Simulation summary

Fe4Co [I4/mmm] / PBEsol / net magnetic moment: 2.29 μB/atom
Ta2ReMoP4 [Pmm2] / r2SCAN / volume: 14.9 Å³/atom
TiBiSc2O6 [R32], at a pressure of 6 GPa / r2SCAN / net magnetic moment: 0.10 μB/atom
willemite-II Si3N4 [I-43d] / HSE06@PBE / calculated band gap: 5.55 eV; vs measured: Si3N4 (amorphous): band gap = 5.0 eV (298 K)
EuGa4 [I4/mmm], +3% equibiaxial strain in (001) / PET-OMat-S (machine-learned potential) / energy relative to the unstrained cell: 9.341 meV/atom / mean in-plane stress, positive in tension: 2.226 GPa
MoS2, two-dimensional (2D) nanosheet, isotropic in-plane strain of +1.2% / MACE-MPA-0 (machine-learned potential) (remark: without LO-TO splitting) / highest zone-center phonon frequency: 437 cm-1
ReSb4 [P-1], -1% equibiaxial strain in (100) / PBEsol / density of states within about 0.2 eV of the Fermi level: 0.362 states/eV per atom / energy relative to the unstrained cell: 2.571 meV/atom / mean in-plane stress, positive in tension: -1.583 GPa
Al2Ga2P3As [Pm], at a pressure of 0.5 GPa / GFN1-xTB (tight binding) / volume: 21.9 Å³/atom
Ti2Nb4C3 [P-3m1] / PBE / volume: 13.9 Å³/atom
CuInSn [I4mm], at a pressure of 3 GPa / PBE / volume: 20.5 Å³/atom
AgCu3O2 [R-3m] / MACE-MPA-0+D3(BJ) (machine-learned potential) / bulk modulus: 91 GPa
PbGeF8 [C2/m] / r2SCAN+rVV10 (remark: doubtful) / hole mass (harmonic mean over directions): 6.644 m_e